First-principles data

When 15R-zinc sulfide (relaxed from R3m polymorph 2) is calculated with TPSS (remark: doubtful: it includes the strain energy of another functional's geometry), the energy relative to the R3m (form 1) phase is 0.030 meV atom⁻¹.
We ran PET-OMat-S (machine-learned potential) on In2Fe2CSe (space group P4mm) and found that its atomic volume is 18.4 A^3/atom.